At the r2SCAN+rVV10 level, the band of the O-H stretch of weakly hydrogen-bonded OH bonded to Si (the highest in wavenumber of 3 such; one mode per cell) at the reacting site after the step Hf-O-H* + HfCl4 → Hf-O-HfCl3* + HCl (earlier: HfCl4 binds at O-H and loses Cl as HCl, then H2O replaces the grafted group's Cl with OH, releasing HCl (three times)) on α-cristobalite SiO2(101) with 4.9 single silanols per nm² (1.6 nm² cell) (remark: such values missed their lab check in r2SCAN+rVV10; the product may have lower forms) shows a harmonic wavenumber of 3745 cm-1 and a harmonic wavenumber with D in place of H of 2728 cm-1.